interstitial Al in PSG, P/Si = 0.125, ensemble mean over amorphous models, lowest-energy site in each by r²SCAN (remark: not checked against measurements; the glass is a bond-switching model; charge or spin leaves the guest in some cells) → (+/0) thermodynamic transition level above the valence band edge 3.18 eV
4H-SiC, Fe_C, 2a site, CN = 4 (Si), d_avg = 1.89 Å by HSE06 (remark: less sure for a partly filled d or f shell; the host's gap may be too narrow; this method missed its lab check) → (3+/2+) thermodynamic transition level above the valence band edge 0.34 eV, (3+/2+) thermodynamic transition level below the conduction band edge 2.79 eV, (2+/+) thermodynamic transition level above the valence band edge 1.14 eV, (2+/+) thermodynamic transition level below the conduction band edge 2.00 eV, (+/0) thermodynamic transition level above the valence band edge 1.89 eV, (+/0) thermodynamic transition level below the conduction band edge 1.25 eV
sinoite (Si₂N₂O), O_N, ground-state configuration in each charge state by HSE06 (remark: not checked against measurements) → (+/−) thermodynamic transition level above the valence band edge 4.53 eV, linear pressure coefficient of ε(+1/-1) − E_VBM 19 meV/GPa, pressure coefficient of the (+1/-1) transition level relative to the conduction band, as depth below the CBM 39 meV/GPa
Ga_ad on free-standing ML GaTe by r²SCAN+rVV10 with spin–orbit coupling (remark: depends on the cell's size; such values missed their lab check) → (0/−) thermodynamic transition level above the valence band edge 1.86 eV, (0/−) thermodynamic transition level below the conduction band edge -0.15 eV, ε(0/-1) − E_vac -3.54 eV